MnGaCu₂Se₄ [I4̄2m, no. 121] by PBEsol → theoretical density 5.486 g/cm3, mean distance to the closest neighbouring atom 2.393 Å, length of lattice vector a 5.580 Å, c 11.04 Å, average Ga-site bond length (4 nearest neighbors) 2.442 Å